Task: estimate the r2SCAN meta-GGA result for CaYIn2 (P4/mmm).
Answer: real relative permittivity (n² − k²) at 633 nm -1.4 and ε″(633 nm) 27